Relaxed structures from a DFT study of interstitial H near the interface of SiO2 on the polar faces of GaN

They can include metastable forms and reference structures, such as a clean host or a free molecule. Learned potentials proposed many of the starting structures, and made any amorphous part.

A periodic cell (Ga79H7N75O73Si33, charge +1), relaxed in HSE06:
267
Lattice="11.4786 0 0 -0.4415 11.4701 0 0.483 -0.349 25.1699" pbc="T T T"
N 8.47 7.221 0.519
N 2.317 8.865 0.451
N 4.609 11.136 0.62
N 9.398 4.2 0.715
N 3.239 5.749 0.728
N 0.133 6.495 0.737
N 5.423 8.033 0.701
N 6.262 4.897 0.755
N 10.725 9.582 0.841
N 1.906 0.477 0.865
N 10.329 1.205 0.922
N 7.215 1.943 0.912
N 1.027 3.484 0.866
N 7.735 10.373 0.866
N 4.129 2.737 0.979
Ga 4.087 9.37 1.222
Ga 8.028 5.448 1.268
Ga 1.897 7.08 1.269
Ga 10.269 7.753 1.259
Ga 7.212 8.565 1.331
Ga 1.045 10.105 1.325
Ga 6.773 0.132 1.396
Ga 3.736 0.9 1.361
Ga 8.995 2.449 1.447
Ga 2.782 4.011 1.442
Ga 11.139 4.754 1.374
Ga 5.015 6.221 1.373
Ga 0.579 1.719 1.509
Ga 5.899 3.203 1.532
Ga 9.471 10.907 1.504
N 4.114 9.334 3.227
N 3.7 0.905 3.345
N 11.168 4.738 3.337
N 8.083 5.51 3.264
N 5.011 6.273 3.318
N 1.92 7.064 3.254
N 10.272 7.793 3.254
N 7.213 8.552 3.288
N 1.043 10.086 3.293
N 6.777 0.137 3.36
N 0.604 1.693 3.434
N 8.977 2.452 3.403
N 5.896 3.206 3.447
N 2.789 3.994 3.379
N 9.441 10.863 3.432
Ga 3.24 5.791 3.94
Ga 0.143 6.541 3.898
Ga 8.529 7.274 3.936
Ga 5.437 8.066 3.919
Ga 2.373 8.832 3.927
Ga 10.763 9.556 3.949
Ga 1.933 0.393 3.967
Ga 10.312 1.185 4.032
Ga 7.219 1.916 4.016
Ga 4.112 2.696 3.995
Ga 1.023 3.489 4
Ga 9.395 4.253 3.968
Ga 6.34 5.014 3.978
Ga 7.66 10.33 3.974
Ga 4.569 11.093 3.958
N 1.924 0.396 5.932
N 4.118 2.707 5.949
N 1.029 3.474 5.942
N 9.397 4.249 5.928
N 6.338 5.015 5.931
N 3.261 5.784 5.889
N 0.157 6.54 5.877
N 8.535 7.284 5.906
N 5.458 8.064 5.897
N 2.383 8.841 5.894
N 10.775 9.571 5.912
N 7.671 10.334 5.938
N 4.58 11.099 5.928
N 10.32 1.174 5.989
N 7.215 1.928 5.96
Ga 3.691 0.908 6.533
Ga 5.898 3.229 6.549
Ga 2.796 4.013 6.525
Ga 11.173 4.753 6.511
Ga 1.936 7.052 6.496
Ga 10.298 7.801 6.528
Ga 6.791 0.14 6.561
Ga 0.624 1.684 6.569
Ga 8.978 2.457 6.556
Ga 8.084 5.518 6.592
Ga 5.018 6.286 6.558
Ga 7.22 8.555 6.562
Ga 4.145 9.321 6.564
Ga 1.049 10.087 6.559
Ga 9.446 10.833 6.553
N 1.962 7.058 8.433
N 6.807 0.146 8.524
N 3.694 0.915 8.488
N 8.977 2.442 8.506
N 5.897 3.235 8.504
N 2.783 4.033 8.465
N 11.166 4.742 8.458
N 5.034 6.283 8.527
N 10.293 7.808 8.488
N 7.236 8.56 8.535
N 4.166 9.321 8.55
N 1.056 10.092 8.548
N 9.471 10.824 8.524
N 0.646 1.683 8.564
N 8.074 5.51 8.569
Ga 4.099 2.742 9.038
Ga 0.19 6.539 8.991
Ga 10.31 1.165 9.061
Ga 7.203 1.949 9.136
Ga 1.038 3.526 9.099
Ga 9.414 4.223 9.132
Ga 2.378 8.802 9.136
Ga 4.589 11.141 9.103
Ga 1.977 0.386 9.171
Ga 6.3 4.994 9.234
Ga 3.262 5.793 9.155
Ga 8.546 7.289 9.195
Ga 5.502 8.03 9.196
Ga 10.786 9.543 9.188
Ga 7.698 10.34 9.158
N 4.037 2.775 10.921
N 0.249 6.54 10.862
N 10.349 1.157 11.012
N 7.178 1.954 11.097
N 0.983 3.531 11.111
N 9.406 4.185 11.084
N 3.273 5.8 11.079
N 2.425 8.819 11.105
N 7.764 10.367 11.114
N 4.575 11.167 11.076
N 8.544 7.273 11.184
N 5.525 8.059 11.224
N 10.832 9.485 11.228
N 1.998 0.414 11.276
N 6.246 4.969 11.256
Ga 0.622 1.712 11.397
Ga 4.188 9.362 11.455
Ga 11.14 4.869 11.594
Ga 9.548 10.848 11.649
Ga 6.827 0.158 11.708
Ga 3.816 1.068 11.728
Ga 8.973 2.403 11.688
Ga 5.763 3.131 11.708
Ga 10.378 7.599 11.662
Ga 2.792 4.039 11.752
Ga 8.053 5.447 11.761
Ga 1.929 7.007 11.768
Ga 7.296 8.616 11.895
Ga 1.137 10.029 11.88
Ga 4.941 6.29 11.966
O 10.648 6.018 13.07
O 4.872 2.032 13.182
H 2.747 3.935 13.278
H 1.668 6.94 13.273
O 8.93 1.786 13.4
O 6.104 11.203 13.414
O 10.69 -0.134 13.485
O 8.2 5.26 13.545
O 7.421 8.938 13.694
O 1.221 9.783 13.698
O 4.707 6.427 13.783
H 10.851 10.711 13.934
Si 9.611 5.534 14.245
Si 9.61 0.81 14.444
Si 6.91 10.281 14.448
Si 4.906 2.39 14.793
O 6.018 3.586 14.87
O 10.119 4.174 14.938
O 3.003 8.062 14.914
Si 2.217 9.475 14.949
O 3.357 10.639 14.937
O 8.199 11.142 15.017
Si 3.822 6.668 15.115
O 3.457 2.89 15.299
O 2.735 5.448 15.289
O 9.596 6.761 15.298
O 10.506 1.608 15.507
O 5.343 1.129 15.691
O 0.932 3.414 15.697
O 5.857 10.091 15.669
Si 2.435 3.986 15.921
Si 10.841 3.151 15.954
O 7.307 5.81 16.003
Si 4.566 11.031 15.96
Si 6.714 4.289 16.16
O 1.383 9.568 16.306
Si 8.463 6.891 16.437
O 4.676 6.763 16.53
O 7.84 3.273 16.704
O 8.12 8.466 16.651
O 10.382 9.871 16.853
O 5.545 4.426 17.271
O 10.275 3.307 17.475
O 2.576 4.09 17.5
Si 0.367 9.584 17.535
Si 8.91 9.613 17.5
O 4.088 10.804 17.479
O 7.962 10.902 17.703
Si 5.187 5.91 17.842
O 9.04 6.413 17.865
Si 8.741 3.163 18.056
O 0.429 8.153 18.302
O 0.783 10.788 18.546
O 6.528 6.392 18.665
O 8.484 1.769 18.807
Si 2.671 4.835 18.914
O 3.993 5.778 18.914
Si 4.764 -0.191 19.013
Si 7.897 0.277 19.002
O 9.303 9.18 19.013
O 6.308 0.25 19.136
O 8.276 4.32 19.098
Si 8.055 5.93 19.063
O 1.38 5.778 19.165
O 3.891 1.148 19.272
Si 0.913 7.27 19.579
O 2.798 3.626 19.955
O 3.921 10.035 19.99
Si 1.097 -0.168 20.09
O 2.199 8.003 20.221
O 1.577 1.358 20.335
Si 3.047 2.077 20.306
O 8.047 11.047 20.342
O 8.527 6.589 20.448
Si 9.339 10.085 20.366
O 10.594 11.091 20.505
O 11.157 7.109 20.632
Si 2.787 9.334 20.926
O 1.571 10.392 21.05
Si 9.699 7.338 21.284
O 9.394 8.921 21.466
O 3.921 2.18 21.659
O 5.348 0.056 22.343
O 3.212 8.9 22.436
Si 4.82 1.493 22.798
O 9.618 6.747 22.81
O 5.713 8.977 23.426
O 4.942 4.515 23.501
O 1.123 7.658 23.546
O 9.803 2.243 23.634
O 6.03 2.266 23.556
O 11.064 4.616 23.555
O 2.344 5.053 23.578
O 8.374 4.421 23.658
O 6.968 6.576 23.67
O 7.799 -0.239 23.83
O 1.133 1.183 23.756
O 4.27 6.938 23.828
Si 2.305 8.698 23.786
Ga 5.612 10.721 23.782
O 9.918 10.655 23.85
Ga 0.78 5.904 23.942
O 8.312 8.644 23.858
O 1.691 10.208 23.887
O 3.708 1.056 23.963
Ga 6.611 4.017 23.965
Si 8.522 7.057 23.952
Ga 10.867 0.897 24.113
Si 9.806 3.781 24.059
Si 3.791 5.402 24.1
Si 5.737 7.577 24.101
Si 2.332 0.286 24.276
Si 8.454 10.176 24.267
H 1.518 3.077 25.015
H 11.151 9.354 24.996
H 7.676 1.558 25.058
H 4.692 2.402 25.134

A periodic cell (Ga79H7N75O73Si33, net moment 1 μB), relaxed in HSE06:
267
Lattice="11.4786 0 0 -0.4415 11.4701 0 0.483 -0.349 25.1699" pbc="T T T"
N 2.32 8.871 0.444
N 8.473 7.228 0.516
N 4.613 11.143 0.616
N 9.401 4.206 0.707
N 6.266 4.903 0.748
N 3.243 5.756 0.724
N 0.136 6.501 0.733
N 5.427 8.04 0.698
N 10.729 9.589 0.833
N 1.911 0.484 0.856
N 10.332 1.211 0.913
N 7.219 1.949 0.905
N 1.031 3.491 0.858
N 7.738 10.38 0.859
N 4.135 2.744 0.971
Ga 4.09 9.376 1.226
Ga 8.033 5.454 1.271
Ga 1.901 7.086 1.272
Ga 10.274 7.761 1.263
Ga 7.216 8.573 1.335
Ga 1.049 10.112 1.325
Ga 6.777 0.14 1.4
Ga 3.739 0.908 1.364
Ga 8.999 2.456 1.445
Ga 2.787 4.017 1.44
Ga 11.142 4.76 1.374
Ga 5.019 6.226 1.375
Ga 0.583 1.726 1.504
Ga 5.903 3.209 1.531
Ga 9.475 10.913 1.502
N 1.926 7.072 3.249
N 10.277 7.801 3.25
N 4.119 9.342 3.223
N 3.706 0.912 3.337
N 11.172 4.745 3.329
N 8.089 5.516 3.259
N 5.017 6.279 3.313
N 7.219 8.56 3.285
N 1.048 10.093 3.284
N 6.782 0.144 3.357
N 0.61 1.7 3.421
N 8.982 2.459 3.393
N 5.903 3.213 3.442
N 2.796 4.001 3.371
N 9.446 10.869 3.423
Ga 3.245 5.797 3.943
Ga 0.148 6.547 3.903
Ga 8.535 7.281 3.941
Ga 5.442 8.073 3.923
Ga 2.376 8.84 3.931
Ga 1.938 0.4 3.967
Ga 10.318 1.192 4.032
Ga 7.226 1.924 4.021
Ga 4.117 2.702 3.999
Ga 1.028 3.495 3.999
Ga 9.401 4.258 3.973
Ga 6.346 5.02 3.982
Ga 10.769 9.566 3.956
Ga 7.668 10.338 3.981
Ga 4.574 11.102 3.964
N 1.93 0.402 5.916
N 4.125 2.713 5.943
N 1.035 3.482 5.927
N 9.404 4.254 5.924
N 6.346 5.021 5.928
N 3.267 5.792 5.885
N 0.163 6.546 5.871
N 8.541 7.29 5.903
N 5.465 8.072 5.893
N 2.388 8.85 5.89
N 10.781 9.581 5.91
N 7.68 10.342 5.936
N 4.585 11.108 5.925
N 10.326 1.181 5.975
N 7.226 1.935 5.957
Ga 3.688 0.914 6.545
Ga 2.798 4.018 6.531
Ga 11.183 4.755 6.521
Ga 1.942 7.061 6.5
Ga 10.306 7.81 6.534
Ga 6.797 0.148 6.567
Ga 0.631 1.691 6.574
Ga 8.992 2.46 6.571
Ga 5.905 3.234 6.555
Ga 8.094 5.522 6.6
Ga 5.025 6.292 6.562
Ga 7.228 8.564 6.568
Ga 4.15 9.329 6.569
Ga 1.055 10.103 6.573
Ga 9.456 10.848 6.568
N 1.968 7.068 8.429
N 6.813 0.154 8.52
N 3.688 0.922 8.486
N 0.657 1.692 8.524
N 8.996 2.444 8.51
N 5.909 3.239 8.502
N 2.789 4.038 8.457
N 11.177 4.744 8.455
N 5.043 6.29 8.522
N 10.301 7.813 8.486
N 7.244 8.568 8.534
N 4.173 9.328 8.545
N 1.063 10.11 8.546
N 9.482 10.841 8.526
N 8.083 5.515 8.569
Ga 4.103 2.746 9.036
Ga 0.198 6.538 8.996
Ga 10.359 1.185 9.113
Ga 7.222 1.955 9.143
Ga 1.042 3.503 9.136
Ga 9.429 4.225 9.142
Ga 3.266 5.795 9.15
Ga 2.38 8.817 9.139
Ga 4.589 11.155 9.102
Ga 1.955 0.421 9.233
Ga 6.308 4.999 9.238
Ga 8.555 7.295 9.197
Ga 5.508 8.038 9.199
Ga 10.796 9.555 9.189
Ga 7.71 10.353 9.163
N 4.05 2.78 10.916
N 0.254 6.555 10.864
N 10.385 1.171 11.029
N 7.192 1.959 11.098
N 1.006 3.553 11.083
N 9.417 4.189 11.09
N 3.288 5.814 11.066
N 2.435 8.822 11.104
N 7.768 10.369 11.114
N 4.588 11.176 11.064
N 8.552 7.277 11.185
N 5.533 8.065 11.223
N 10.839 9.493 11.217
N 2.002 0.415 11.253
N 6.256 4.973 11.256
Ga 4.196 9.375 11.448
Ga 11.172 4.861 11.593
Ga 9.561 10.872 11.631
Ga 6.833 0.165 11.708
Ga 3.793 1.065 11.706
Ga 9.009 2.386 11.69
Ga 5.769 3.127 11.7
Ga 2.785 4.045 11.734
Ga 10.388 7.615 11.651
Ga 8.068 5.444 11.757
Ga 1.94 7.013 11.76
Ga 0.625 1.768 11.858
Ga 7.305 8.624 11.893
Ga 1.149 10.059 11.862
Ga 4.945 6.293 11.96
O 10.664 6.004 13.077
O 4.876 2.021 13.174
H 2.819 3.989 13.264
H 1.696 6.921 13.266
O 8.881 1.745 13.401
O 6.075 11.166 13.402
O 8.2 5.271 13.547
O 10.148 11.232 13.514
O 7.42 8.928 13.702
O 1.207 9.748 13.683
O 4.701 6.432 13.784
H 10.794 10.643 13.943
Si 9.619 5.523 14.238
Si 9.572 0.78 14.446
Si 6.886 10.264 14.448
Si 4.896 2.374 14.779
O 6.006 3.573 14.874
O 10.098 4.159 14.947
O 2.989 8.051 14.943
Si 2.195 9.459 14.937
O 3.328 10.63 14.937
Si 3.812 6.656 15.113
O 8.135 11.15 15.06
O 3.45 2.873 15.298
O 2.728 5.434 15.295
O 9.599 6.743 15.306
O 10.478 1.58 15.505
O 5.33 1.112 15.684
O 0.918 3.399 15.71
O 5.821 10.058 15.661
Si 10.827 3.121 15.94
Si 2.424 3.966 15.911
Si 4.544 11.016 15.947
O 7.302 5.787 16.013
Si 6.705 4.267 16.162
O 1.355 9.562 16.295
Si 8.46 6.87 16.434
O 4.671 6.742 16.532
O 7.826 3.247 16.709
O 8.105 8.443 16.654
O 10.356 9.867 16.857
O 5.543 4.405 17.282
O 10.266 3.276 17.471
O 2.576 4.068 17.494
Si 0.347 9.58 17.526
Si 8.884 9.597 17.498
O 4.076 10.796 17.474
O 7.927 10.876 17.715
Si 5.18 5.89 17.841
O 9.034 6.4 17.869
Si 8.736 3.141 18.053
O 0.412 8.152 18.301
O 0.767 10.785 18.539
O 6.52 6.371 18.674
O 8.475 1.75 18.813
Si 2.659 4.821 18.901
O 3.986 5.758 18.917
Si 4.745 -0.194 19.003
Si 7.876 0.263 19.008
O 9.282 9.165 19.011
O 6.287 0.25 19.148
O 8.276 4.301 19.097
O 1.371 5.771 19.144
Si 8.05 5.91 19.061
O 3.869 1.145 19.257
Si 0.904 7.261 19.567
O 2.767 3.617 19.954
O 3.899 10.036 19.986
Si 1.08 -0.181 20.084
O 2.194 7.986 20.21
O 1.568 1.34 20.345
Si 3.034 2.069 20.299
O 8.026 11.03 20.348
O 8.524 6.57 20.449
Si 9.323 10.073 20.361
O 10.574 11.085 20.493
O 11.154 7.095 20.627
Si 2.771 9.322 20.918
O 1.543 10.365 21.041
Si 9.695 7.326 21.279
O 9.392 8.909 21.46
O 3.926 2.176 21.641
O 5.343 0.054 22.346
O 3.207 8.89 22.424
Si 4.821 1.497 22.789
O 9.618 6.746 22.809
O 5.712 8.983 23.424
O 6.036 2.272 23.536
O 4.942 4.517 23.5
O 11.067 4.624 23.547
O 1.12 7.667 23.544
O 9.812 2.251 23.622
O 8.376 4.42 23.648
O 2.347 5.064 23.572
O 1.135 1.185 23.744
O 6.972 6.583 23.668
O 7.801 -0.235 23.82
O 4.277 6.942 23.823
Si 2.308 8.702 23.783
Ga 5.613 10.727 23.787
O 9.918 10.662 23.838
Ga 0.782 5.911 23.944
O 8.316 8.651 23.851
O 1.707 10.218 23.874
O 3.705 1.077 23.954
Ga 6.614 4.021 23.963
Si 8.524 7.066 23.953
Ga 10.869 0.903 24.11
Si 9.809 3.787 24.054
Si 3.795 5.408 24.099
Si 5.741 7.584 24.102
Si 2.337 0.295 24.27
Si 8.456 10.183 24.263
H 1.523 3.089 25.006
H 11.155 9.358 24.988
H 7.679 1.561 25.051
H 4.694 2.406 25.126

A periodic cell (Ga79H7N75O73Si33, charge -1), relaxed in HSE06:
267
Lattice="11.4786 0 0 -0.4415 11.4701 0 0.483 -0.349 25.1699" pbc="T T T"
N 2.313 8.875 0.437
N 8.468 7.232 0.512
N 4.607 11.145 0.609
N 9.394 4.21 0.699
N 6.261 4.906 0.74
N 3.237 5.759 0.716
N 0.129 6.504 0.724
N 5.423 8.042 0.692
N 1.024 3.495 0.85
N 10.722 9.592 0.826
N 7.732 10.383 0.848
N 1.903 0.486 0.851
N 10.326 1.214 0.904
N 7.212 1.952 0.897
N 4.128 2.748 0.964
Ga 4.084 9.378 1.222
Ga 8.026 5.458 1.268
Ga 1.893 7.088 1.267
Ga 10.268 7.764 1.261
Ga 7.211 8.577 1.332
Ga 1.041 10.114 1.323
Ga 6.771 0.142 1.396
Ga 3.733 0.911 1.359
Ga 8.991 2.459 1.44
Ga 2.779 4.02 1.437
Ga 11.135 4.764 1.369
Ga 5.013 6.229 1.371
Ga 0.576 1.73 1.5
Ga 5.897 3.213 1.526
Ga 9.468 10.916 1.497
N 1.918 7.075 3.241
N 10.269 7.805 3.243
N 4.111 9.345 3.215
N 6.774 0.148 3.348
N 3.699 0.916 3.328
N 11.164 4.75 3.319
N 8.08 5.521 3.252
N 5.01 6.283 3.306
N 7.211 8.564 3.278
N 1.039 10.097 3.277
N 0.602 1.705 3.413
N 8.974 2.464 3.384
N 5.895 3.217 3.434
N 2.788 4.005 3.364
N 9.438 10.873 3.413
Ga 3.238 5.801 3.942
Ga 0.14 6.551 3.901
Ga 8.527 7.285 3.941
Ga 5.435 8.077 3.922
Ga 2.368 8.844 3.93
Ga 1.93 0.405 3.965
Ga 10.309 1.197 4.029
Ga 7.218 1.928 4.019
Ga 4.109 2.706 3.998
Ga 1.02 3.5 3.997
Ga 9.393 4.263 3.971
Ga 6.339 5.024 3.982
Ga 10.76 9.57 3.955
Ga 7.66 10.342 3.98
Ga 4.565 11.106 3.962
N 1.921 0.408 5.905
N 7.215 1.94 5.948
N 4.116 2.717 5.936
N 1.026 3.489 5.919
N 9.395 4.259 5.915
N 6.337 5.026 5.922
N 3.26 5.797 5.877
N 0.153 6.552 5.862
N 8.532 7.295 5.896
N 5.457 8.076 5.885
N 2.378 8.855 5.881
N 10.771 9.587 5.9
N 7.67 10.347 5.927
N 4.576 11.114 5.915
N 10.316 1.188 5.963
Ga 3.677 0.919 6.548
Ga 2.789 4.022 6.532
Ga 11.173 4.761 6.522
Ga 1.932 7.066 6.498
Ga 10.297 7.817 6.536
Ga 6.788 0.152 6.569
Ga 0.62 1.696 6.574
Ga 8.982 2.464 6.571
Ga 5.896 3.238 6.558
Ga 8.086 5.528 6.603
Ga 5.017 6.298 6.565
Ga 7.219 8.57 6.573
Ga 4.141 9.334 6.568
Ga 1.044 10.11 6.575
Ga 9.446 10.856 6.571
N 11.166 4.752 8.448
N 1.958 7.073 8.418
N 6.802 0.159 8.511
N 3.675 0.927 8.482
N 0.647 1.698 8.51
N 8.982 2.451 8.498
N 5.898 3.245 8.497
N 2.78 4.044 8.451
N 5.036 6.297 8.518
N 10.29 7.822 8.477
N 7.234 8.575 8.529
N 4.164 9.333 8.53
N 1.052 10.119 8.533
N 9.471 10.852 8.513
N 8.074 5.521 8.563
Ga 4.092 2.75 9.04
Ga 0.187 6.548 8.998
Ga 10.349 1.193 9.124
Ga 7.213 1.957 9.148
Ga 1.03 3.507 9.139
Ga 9.419 4.226 9.148
Ga 3.256 5.802 9.149
Ga 2.367 8.825 9.135
Ga 4.578 11.159 9.102
Ga 1.938 0.427 9.242
Ga 6.3 5.003 9.242
Ga 8.547 7.302 9.202
Ga 5.497 8.048 9.207
Ga 10.781 9.57 9.202
Ga 7.707 10.363 9.175
N 4.039 2.784 10.916
N 0.247 6.564 10.863
N 10.381 1.197 11.013
N 7.178 1.959 11.092
N 0.993 3.549 11.066
N 9.407 4.195 11.085
N 3.281 5.818 11.059
N 2.416 8.832 11.078
N 7.758 10.38 11.104
N 4.57 11.181 11.054
N 1.977 0.428 11.245
N 8.542 7.283 11.181
N 5.517 8.073 11.223
N 10.824 9.499 11.189
N 6.252 4.974 11.252
Ga 4.171 9.383 11.457
Ga 11.166 4.865 11.584
Ga 10.382 7.638 11.648
Ga 6.824 0.163 11.712
Ga 3.772 1.064 11.697
Ga 9.001 2.383 11.717
Ga 5.761 3.124 11.702
Ga 2.761 4.05 11.727
Ga 9.555 10.893 11.725
Ga 8.066 5.45 11.761
Ga 1.935 7.032 11.756
Ga 0.594 1.758 11.855
Ga 7.299 8.644 11.896
Ga 1.105 10.072 11.879
Ga 4.94 6.292 11.956
O 10.668 5.998 13.071
O 4.876 2.017 13.173
H 2.801 3.99 13.256
H 1.734 6.893 13.265
O 8.833 1.826 13.434
H 0.668 1.98 13.379
O 6.025 11.116 13.384
O 10.078 11.224 13.434
O 8.203 5.28 13.55
O 1.382 9.64 13.617
O 7.408 8.919 13.703
O 4.728 6.385 13.786
Si 9.63 5.512 14.235
Si 9.61 0.735 14.341
Si 6.896 10.272 14.444
Si 4.906 2.359 14.78
O 6.01 3.564 14.883
O 10.113 4.155 14.944
Si 2.248 9.422 14.934
O 3.072 8.029 14.991
O 3.342 10.627 14.985
O 8.097 11.195 15.044
Si 3.854 6.619 15.123
O 3.459 2.853 15.298
O 2.751 5.414 15.306
O 9.612 6.729 15.308
O 10.475 1.556 15.459
O 5.349 1.107 15.693
O 0.925 3.388 15.716
O 5.841 10.048 15.671
Si 10.829 3.071 15.902
Si 2.429 3.943 15.907
O 7.326 5.751 16.035
Si 4.574 11.008 15.962
Si 6.728 4.23 16.172
O 1.361 9.495 16.271
Si 8.477 6.849 16.435
O 4.718 6.684 16.542
O 7.843 3.205 16.713
O 8.107 8.418 16.654
O 10.362 9.849 16.889
O 5.58 4.356 17.313
O 10.29 3.237 17.451
O 2.6 4.044 17.493
Si 0.366 9.561 17.502
Si 8.884 9.573 17.494
O 4.119 10.79 17.498
O 7.926 10.85 17.727
Si 5.215 5.844 17.856
O 9.06 6.389 17.873
Si 8.771 3.106 18.04
O 0.425 8.149 18.32
O 0.817 10.768 18.509
O 6.548 6.331 18.699
O 8.507 1.727 18.828
Si 2.677 4.803 18.893
O 4.013 5.725 18.927
Si 4.774 -0.201 19.02
Si 7.897 0.246 19.018
O 9.252 9.117 19.014
O 8.322 4.272 19.089
O 1.394 5.762 19.136
Si 8.086 5.878 19.061
O 6.31 0.252 19.188
O 3.889 1.134 19.273
Si 0.927 7.248 19.568
Si 1.099 -0.204 20.049
O 2.762 3.603 19.956
O 3.923 10.027 20.003
O 2.221 7.966 20.218
O 1.574 1.319 20.331
Si 3.034 2.057 20.296
Si 9.335 10.041 20.346
O 8.047 11.009 20.361
O 10.591 11.05 20.445
O 8.56 6.533 20.456
O 11.187 7.069 20.642
Si 2.785 9.311 20.916
O 1.552 10.348 21.026
Si 9.722 7.305 21.278
O 9.426 8.889 21.459
O 3.914 2.174 21.648
O 5.336 0.053 22.346
O 3.207 8.892 22.433
Si 4.816 1.496 22.788
O 9.631 6.741 22.819
O 5.717 8.983 23.416
O 6.033 2.272 23.532
O 4.936 4.514 23.495
O 11.068 4.616 23.543
O 1.111 7.671 23.541
O 9.806 2.251 23.615
O 8.371 4.416 23.636
O 2.343 5.074 23.564
O 1.131 1.192 23.74
O 6.975 6.586 23.663
O 7.796 -0.232 23.811
O 4.282 6.94 23.815
Si 2.297 8.708 23.782
O 8.319 8.655 23.838
Ga 5.609 10.726 23.785
O 9.915 10.667 23.829
Ga 0.774 5.915 23.937
Si 8.527 7.071 23.948
O 1.694 10.223 23.866
O 3.702 1.075 23.955
Si 9.804 3.787 24.048
Ga 6.609 4.021 23.958
Ga 10.866 0.906 24.105
Si 3.791 5.41 24.094
Si 5.742 7.585 24.096
Si 2.33 0.298 24.267
Si 8.452 10.187 24.253
H 7.671 1.564 25.043
H 1.515 3.092 24.999
H 11.15 9.36 24.981
H 4.687 2.411 25.12
